Q: What does r2SCAN give for Ge2 O8 Sr3 Zn1 (P-3m1)?
A: The volume per atom is 13.6 A^3/atom.

Task: estimate the r²SCAN+rVV10 result for Fr2 Se4 Si1 (C2/m).
Answer: volume per atom 36.3 A^3/atom

Q: What does r2SCAN give for V4Mn3Ir (Pmmm)?
A: The volume per atom is 13.7 A^3/atom.

Task: estimate the r2SCAN result for C3 Cr2 Ho2 (C2/m).
Answer: volume per atom 13.2 A^3/atom

Q: What does r²SCAN+rVV10 give for Dy1 Rb2 S4 Tb1 (P2/m)?
A: The volume per atom is 27.0 A^3/atom.

Task: estimate the r2SCAN result for C2 Hf4 Si1 Sn1 (P-6m2).
Answer: volume per atom 16.4 A^3/atom

Task: estimate the r²SCAN+rVV10 result for Ba1 O2 Pb2 S1 (P21/m).
Answer: volume per atom 23.9 A^3/atom

Task: estimate the r2SCAN result for Ta2Ni3Si (R-3m).
Answer: volume per atom 12.8 A^3/atom